Simulation summary

According to r2SCAN ΔSCF, a pair made of Sb on a lattice site and S on a lattice site in diamond cubic silicon (charge +1, atom: S with 3 Si at 2.29 Å, part of the defect) (remark: such values missed their lab check, which had only other elements; one k-point can split like atoms by about 0.3 eV) has an initial-state part of the S 2p shift (relative to S on Si's site at charge 0) of -0.15 eV.